Calculated properties

- Hf7ZrN8 (space group P-6m2), -1% biaxial strain in the (10-10) plane: DFT-PBEsol density of states within about 0.4 eV of the Fermi level 0.229 states/eV per atom, energy relative to the unstrained cell 4.690 meV/atom, mean in-plane stress, positive in tension -6.540 GPa
- monoclinic Ag8KLuSb4 (space group C2/m, #12), external pressure of 1.5 GPa: DFT (r2SCAN) density of states within about 0.4 eV of the Fermi level 0.167 states/eV per atom
- rhombohedral ordered PdSe0.75S1.25 (space group R3, #146), (0001)-plane biaxial strain: -1.6%: DFT-PBE density of states within about 0.4 eV of the Fermi level 0.598 states/eV per atom, energy relative to the unstrained cell 3.660 meV/atom, mean in-plane stress, positive in tension -1.952 GPa
- hexagonal Ga3Hf3Nb2 (space group P63/mcm, #193): DFT-PBE density of states within about 0.4 eV of the Fermi level 0.547 states/eV per atom
- Cu3SSe2 (space group P4/nmm): rev-vdW-DF2 density of states within about 0.4 eV of the Fermi level 0.745 states/eV per atom
- ScMnCo (space group Amm2), +2% biaxial strain in the (100) plane, other dimensions held: r²SCAN+rVV10 density of states within about 0.4 eV of the Fermi level 0.773 states/eV per atom, spin polarisation near the Fermi level -24.98 %, largest spin moment on one atom 3.116 μB
- W3VS8 (space group Pmm2), +3.6% shear strain between [001] and [100]: DFT-PBE density of states within about 0.4 eV of the Fermi level 0.235 states/eV per atom
- tetragonal Nb2O9Pb3Zr (space group P4mm, #99), +1.6% [001] uniaxial strain: DFT-PBE density of states within about 0.4 eV of the Fermi level 0.295 states/eV per atom
- trigonal Fe6Ge2Si3Sn (space group P3m1, #156), +3.6% [0001] uniaxial strain: DFT-PBE density of states within about 0.4 eV of the Fermi level 0.808 states/eV per atom, spin polarisation near the Fermi level -55.52 %, largest spin moment on one atom 1.294 μB
- Hf3CN2 (space group Cmmm): r²SCAN+rVV10 density of states within about 0.4 eV of the Fermi level 0.229 states/eV per atom
- hexagonal AgSb3Zr5 (space group P63/mcm, #193): DFT-PBE density of states within about 0.4 eV of the Fermi level 0.658 states/eV per atom
- tetragonal HfN3Nb2 (space group P4/mmm, #123): DFT-PBE density of states within about 0.4 eV of the Fermi level 0.451 states/eV per atom
- monoclinic CNNbTi (space group Cm, #8), (001)-plane biaxial strain: -1.5%: DFT (r2SCAN) density of states within about 0.4 eV of the Fermi level 0.320 states/eV per atom, energy relative to the unstrained cell 9.051 meV/atom, mean in-plane stress, positive in tension -9.232 GPa
- V2SSe3 (space group P-3m1): PBE+D3(BJ) density of states within about 0.4 eV of the Fermi level 0.478 states/eV per atom, spin polarisation near the Fermi level -15.09 %, shear modulus (Hill average) 27.61 GPa, Young's modulus (Hill average) 69.67 GPa, elastic constant C11 150.7 GPa, elastic constant C12 42.37 GPa
- trigonal Ag9Pd5 (space group P3m1, #156), at the lattice parameters of Ag9In5: DFT-PBEsol (remark: doubtful) density of states within about 0.4 eV of the Fermi level 0.685 states/eV per atom
- Hf2VRh (space group P4/mmm), P4/mmm order with 67% unlike pairs: DFT-PBEsol density of states within about 0.4 eV of the Fermi level 1.050 states/eV per atom, spin polarisation near the Fermi level -26.76 %, largest spin moment on one atom 1.240 μB